Computed values

| Crystal | System | Functional | Remark | Log10 of the equilibrium fractional coverage by the intact molecule, ignoring reactions (250 °C) |
|---|---|---|---|---|
| a-SiO2 with a surface OH coverage of 4.1 per nm² | dichlorobis(cyclopentadienyl)hafnium adsorbed on a full inhibitor layer of acetic acid (bound by AcOH + OH* → C2H3O2* + H2O; 3.4 per nm²), less one molecule per cell,, surface cell area 1.45 nm², p = 10 Pa | transition-state theory on ωB97M-V//r2SCAN+rVV10 | not checked against measurements; one patch of a glass that a learned potential made; the slab has a lower form; with estimated vibrations | -4.4 |